Computed values

* midway stacking between AbBcBbA BcCaCcB and AbBcBbA CaAbAaC of a parallel WSi2N4 bilayer, layers pressed together at 8 GPa, registry given from bottom to top, anions as capital letters: optB86b-vdW (remark: not checked against measurements) energy (enthalpy) relative to AbBcBbA BcCaCcB stacking 39.08 meV per unit cell, distance from the top atomic plane of the lower layer to the bottom atomic plane of the upper layer 2.645 Å